[r²SCAN+rVV10] C15H15AsMoO3Si (P-1): electron mass (along a) = 4.2 m_e